Calculated properties

formula & case & theory & remark & result \\
\hline
bare (110)-oriented molybdenum surface & C atom (in C3H7Si; bonded to 3 H and C) of reacted Si(nPr)Cl3 (split into C3H7Si (on Mo) and 3 × Cl (on Mo)), adsorbed at an areal density of 0.89/nm² & PBEsol ΔSCF on r²SCAN+rVV10 geometries & its lab check passed, but had no case like this; other products may be lower; the hole is probably overscreened in this small cell; a charge-transfer final state, so the main line may lie higher & C 1s binding energy (referenced to the Fermi level, calibrated to one measured line) 285.19 eV \\
bare Ir(111) & C atom (in C2H5; bonded to 2 H and C, and to Ir of the surface) of reacted ZnEt2 (split into C2H5Zn (on Ir) and C2H5 (on Ir)), coverage 0.98 per nm² & PBEsol ΔSCF on r²SCAN+rVV10 geometries & its lab check passed, but had no case like this; other products may be lower & C 1s binding energy (referenced to the Fermi level, calibrated to one measured line) 283.00 eV \\
H-terminated Si(110) (one H per top-layer Si atom) & C atom (in C2H5; bonded to 2 H and C, and to Si of the surface) of reacted C2H4 (turned into C2H5 (with H from the slab, on Si)), adsorbed at an areal density of 0.80/nm² & PBEsol ΔSCF on r²SCAN+rVV10 geometries & other products may be lower & C 1s core-level binding energy (CLBE, from the surface's pre-adsorption vacuum level, aligned to one measured peak) 288.64 eV \\
amorphous InGaZnO$_{4}$ surface at a coverage of 6.9 OH per nm² & C atom (bonded to H and 2 C; one of 3 alike) of intact adsorbed MgCp2, adsorbed at an areal density of 0.86/nm² & r²SCAN ΔSCF on r²SCAN+rVV10 geometries & its lab check passed, but had no case like this; one small patch, and a learned potential made the glass; the surface is metastable, as it has a lower form; partly dissociated, with a bond stretched by over 18%; a bond of the surface opens & C 1s core-level binding energy (CLBE, from the surface's pre-adsorption vacuum level, aligned to one measured peak) 288.64 eV \\
bare (0001)-oriented cobalt surface & C atom (in C5MoO5; bonded to O and Mo, and to 3 Co of the surface; one of 2 alike) of reacted Mo(CO)6 (split into C5MoO5 (on Co) and CO (on Co)), adsorbed at an areal density of 1.19/nm² & PBEsol ΔSCF on r²SCAN+rVV10 geometries & its lab check passed, but had no case like this; other products may be lower & C 1s binding energy (referenced to the Fermi level, calibrated to one measured line) 285.33 eV \\
SiO$_{2}$(101) (α-cristobalite, single SiOH: 4.9 nm⁻²) & C atom (in C3H9Al; bonded to 3 H and Al; C-Al 1.96 Å; one of 2 alike) of the adsorbed product of the step O-SiMe3* + Al2Me6 → O-Al2Me5* + SiMe4 (earlier: SiMe3(NMe2) binds at O-H and loses NMe2 as HNMe2), adsorbed at an areal density of 0.61/nm² & HSE06 ΔSCF on r²SCAN+rVV10 geometries & its lab check passed, but had no case like this; the product may have lower forms & C 1s core-level binding energy (CLBE, from the surface's pre-adsorption vacuum level, aligned to one measured peak) 289.06 eV \\
bare (0001)-oriented ruthenium surface & C atom (bonded to H, N and 2 C; C-N 1.44 Å, C-C 1.52 Å) of intact adsorbed SiH3(NiPr2), adsorbed at an areal density of 0.99/nm² & RPBE ΔSCF on r²SCAN+rVV10 geometries & its lab check passed, but had no case like this; at best metastable, as a reacted form is lower & C 1s binding energy (referenced to the Fermi level, calibrated to one measured line) 285.31 eV \\
HfO$_{2}$($\bar{1}$11) (monoclinic, clean surface) & C atom (in C2H3O2; bonded to 2 O and C) of reacted acetic acid (split into C2H3O2 (on Hf) and H (on O)), adsorbed at an areal density of 0.76/nm² & HSE06 ΔSCF on r²SCAN+rVV10 geometries & its lab check passed, but had no case like this; other products may be lower; less sure, as electrons probably drifted into a level that the hole pulls down & C 1s core-level binding energy (CLBE, from the surface's pre-adsorption vacuum level, aligned to one measured peak) 294.30 eV \\
hydroxylated anatase TiO2(001), with 4.7 terminal OH per nm² & C atom (in C4H12N2Ti; bonded to 3 H and N; one of 4 alike) of the adsorbed product of the step O-H* + O-Ti(NMe2)3* → (O)2Ti(NMe2)2* + HNMe2 (earlier: Ti(NMe2)4 binds at O-H and loses NMe2 as HNMe2), coverage 0.78 per nm² & r²SCAN ΔSCF on r²SCAN+rVV10 geometries & its lab check passed, but had no case like this; the real surface's full reconstruction is left out; the product may have lower forms & C 1s core-level binding energy (CLBE, from the surface's pre-adsorption vacuum level, aligned to one measured peak) 290.96 eV \\
bare Rh(111) & C atom (bonded to 3 H and N; one of 9 alike) of intact adsorbed Ta(NMe2)5, coverage 1.01 per nm² & r²SCAN ΔSCF on r²SCAN+rVV10 geometries & its lab check passed, but had no case like this; at best metastable, as a reacted form is lower; the hole is probably overscreened in this small cell; a charge-transfer final state, so the main line may lie higher & C 1s binding energy (referenced to the Fermi level, calibrated to one measured line) 285.68 eV \\
bare (110)-oriented tungsten surface & C atom (in C4F3; bonded to F and 2 C, and to W of the surface) of reacted hexafluorobutadiene (split into 3 × F (on W) and C4F3 (on W)), adsorbed at an areal density of 0.88/nm² & RPBE ΔSCF on r²SCAN+rVV10 geometries & its lab check passed, but had no case like this; other products may be lower & C 1s binding energy (referenced to the Fermi level, calibrated to one measured line) 286.15 eV \\
clean C54-TiSi$_{2}$(001) & C atom (bonded to H, 2 C and Mg, and to Ti of the surface) of intact adsorbed MgCp2, adsorbed at an areal density of 0.64/nm² & RPBE ΔSCF on r²SCAN+rVV10 geometries & its lab check passed, but had no case like this; the thin slab distorts; the surface is metastable, as it has a lower form; partly dissociated, with a bond stretched by over 18% & C 1s binding energy (referenced to the Fermi level, calibrated to one measured line) 284.41 eV \\
ZrO$_{2}$($\bar{1}$11) (monoclinic, clean surface) & C atom (in C2H6N; bonded to 3 H and N; 1.5 Å above the adsorbate-free surface's top heavy atom) of the adsorbed product of the step SiMe3(NMe2) → SiMe3* + NMe2*, adsorbed at an areal density of 0.75/nm² & PBEsol ΔSCF on r²SCAN+rVV10 geometries & its lab check passed, but had no case like this; the product may have lower forms & C 1s core-level binding energy (CLBE, from the surface's pre-adsorption vacuum level, aligned to one measured peak) 289.95 eV \\
clean α-Al$_{2}$O$_{3}$(0001) & C atom (bonded to 2 H, C and Al; C-C 1.54 Å, C-Al 2.00 Å) of intact adsorbed AlEt3, adsorbed at an areal density of 0.73/nm² & PBEsol ΔSCF on r²SCAN+rVV10 geometries & its lab check passed, but had no case like this; at best metastable, as a reacted form is lower & C 1s core-level binding energy (CLBE, from the surface's pre-adsorption vacuum level, aligned to one measured peak) 288.36 eV \\
bare (010) surface of NiSi (space group Pnma, b < a and b < c) & C atom (in C2F3O; bonded to O and C, and to Si and Ni of the surface) of reacted CF3COOH (split into OH (on Si) and C2F3O (on Ni and Si)), adsorbed at an areal density of 0.89/nm² & r²SCAN ΔSCF on r²SCAN+rVV10 geometries & its lab check passed, but had no case like this; the thin slab distorts; the surface is metastable, as it has a lower form; other products may be lower & C 1s binding energy (referenced to the Fermi level, calibrated to one measured line) 284.41 eV \\
β-Si$_{3}$N$_{4}$(0001) (6.0 NH$_{2}$/nm², 6.0 NH/nm²) & C atom (in C6H16HfN2; bonded to 2 H, N and C; one of 2 alike) of the adsorbed product of the step N-H* + N-Hf(NEtMe)3* → (N)2Hf(NEtMe)2* + HNEtMe (earlier: Hf(NEtMe)4 binds at N-H and loses NEtMe as HNEtMe), adsorbed at an areal density of 0.67/nm² & HSE06 ΔSCF on r²SCAN+rVV10 geometries & its lab check passed, but had no case like this; the product may have lower forms & C 1s core-level binding energy (CLBE, from the surface's pre-adsorption vacuum level, aligned to one measured peak) 289.43 eV \\